Compound & Case & Method & Remark & Result \\
\hline
silicon (amorphous, hydrogenated, 10 at.% H, cell formula H12Si108) & reaction Si-Si + NH3 → Si-NH2 + H-Si of one molecule with one Si-Si bond, at one 2.36 Å bond picked as typical, with the attacked Si bonded to 4 Si, and the leaving Si to 4 Si at angles of 88°, 102° and 111° to the bond & r2SCAN on r2SCAN+rVV10 geometries & not checked against measurements; a learned potential made the glass; other bonds change too; some cells of the glass have a lower form & energy of the molecule beside the bond before it reacts (relative to the free gas and the empty glass) 1.56 eV \\
hydroxylated (1-102) surface of α-Al2O3 with OH coverages of 4.1 nm⁻² (terminal) and 4.1 nm⁻² (bridging) & Hf atom (in Cl3Hf; bonded to 3 Cl, and to 3 O of the surface) of the adsorbed product of the step O-H* + HfCl4 → O-HfCl3* + HCl, coverage 0.82 per nm² & PBEsol ΔSCF on r2SCAN+rVV10 geometries & its lab check passed, but had no case like this; its calibration, in a metal, may not carry over; the product may have lower forms; less sure for a transition metal in a compound & core-level Hf 4f7/2 binding energy (from the vacuum level of the adsorbate-free surface, calibrated to one measured line) 22.06 eV \\